{"formula": "Ga5NP4", "sg": "R3m", "xc": "MVS", "computed energy gap [eV]": 0.3}